Si(100)-(2×1):H with one H bonded to each Si of every dimer, gain peak (mostly the Si-H stretch of SiH bonded to three Si) in the infrared difference spectrum (after less before, reacting groups only, field normal to the surface, 20 cm-1 line width) of the step Si-H* + HfBr4 → Si-HfBr3* + HBr, in-plane cell area of 1.2 nm² by r2SCAN+rVV10 (remark: the product may have lower forms) -> harmonic vibrational wavenumber ν̃ 2182 1/cm
hydroxylated α-cristobalite SiO2(101) (single silanols, 4.9 OH/nm²), band of the antisymmetric deformation of CH3 bonded to N (4 modes per cell) at the reacting site after the step O-H* + SiMe2(NMe2)2 → O-SiMe2(NMe2)* + HNMe2, in-plane cell area of 1.6 nm² by GGA-PBEsol (remark: such values missed their lab check in r2SCAN+rVV10; the product may have lower forms) -> intensity-weighted mean harmonic frequency 1430 1/cm